First-principles data

Compound & Symmetry & System & Theory & Remark & Result \\
\hline
amorphous InGaZnO$_4$ (a-InGaZnO$_4$) & - & O atom (bonded to 2 In, 1 Ga and 1 Zn; 3.34 Å from the defect) at an O vacancy (charge 0; the missing O was bonded to 1 In, 1 Ga and 1 Zn; nearest metals Ga at 1.8 Å, In at 2.1 Å, Zn at 2.4 Å, Ga at 2.8 Å and Ga at 3.2 Å) & LAK on r2SCAN geometries & such values missed their lab check; a learned potential made the glass; it may ionize in a larger cell & ¹⁷O quadrupolar coupling constant C_Q -2.00 MHz \\
monoclinic HfO$_2$ & - & substitutional F on the O site, threefold-coordinated O site, +1 charge state, free-carrier scattering neglected, defect concentration 1×10²⁰ cm⁻³, T = 300 K, RTA & PBEsol (partly with r2SCAN force constants) + T-matrix and Boltzmann transport & the same calculation in r2SCAN missed its lab check on dopants that give free carriers; the defect's scattering is probably a little low; the host's anharmonic force constants fit less well than usual & frequency below which phonons contribute 50% of κ$_L$ 2.2 THz; phonon mean free path at 50% cumulative thermal conductivity 43 nm \\
SiO2 & P3121 & α-quartz structure, in tension along [2-1-13], other stresses relaxed & DFT-r2SCAN & the indices depend on the axes' setting, which may be turned 180° about c from the usual one & bond distance r_Si–O (bond with the largest elongation, ε$_{tensile}$ = 30%) 1.821 angstrom; bond distance r_Si–O (bond with the largest elongation, ε$_{tensile}$ = 31.2%) 1.834 angstrom; bond distance r_Si–O (bond with the largest elongation, ε$_{tensile}$ = 31.9%) 1.845 angstrom \\
MoSi$_2$ & I4/mmm & selenium on the silicon sublattice at the (110) stacking fault, one half-crystal displaced by 1/4[1$\bar{1}$1] relative to the other & DFT-r2SCAN & not checked against measurements & E$_{seg}$ at the site nearest the fault plane, negative for binding 0.496 eV; E$_{seg}$ at the most stable site near the fault, negative for binding 0.074 eV \\